Calculated properties

HSE06 gives SnO(SO4) (space group C2/c) a calculated smallest direct band-gap energy E$_g$,dir of 4.97 eV.
VASP (PBE, rigid bands) predicts that Cl|Si1Ge1|H at −1.5% strain with 8×10¹² holes per cm² has a band gap change due to the Stark effect of -57 meV.
r2SCAN gives LuRe2C2 (space group Cmcm) a ΔE$_f$ of -0.11 eV atom⁻¹.
the learned potential PET-MAD (on structures that it relaxed and DFT didn't) gives antiperovskite Ca$_3$SbN (ion: Ca, by: vacancy) a calcium vacancy migration energy E$_m$ (machine-learning interatomic potential) of 0.90 eV and a Ca vacancy migration barrier for 3D diffusion (machine-learning potential) of 0.90 eV.
r2SCAN gives La6Mg22Al (space group Fm-3m) a ΔE$_f$ of -0.10 eV atom⁻¹.
Our DFT code (PBEsol) predicts that Si: silicon with 1 Pt and 3 H added, in charge state +1, structure 2ec62a has a net change in energy since the start of -0.12 eV.
r2SCAN+rVV10 gives rutile SnO$_2$ (space group P4$_2$/mnm, No. 136) a calculated smallest direct band-gap energy E$_g$,dir of 1.81 eV. As measured, SnO2 (P42/mnm) has a band gap of 3.5 eV (rutile).
r2SCAN+rVV10 predicts that O2 Sc2 Se1 (space group I4/mmm, No. 139) has a ΔE$_f$ of -3.21 eV atom⁻¹.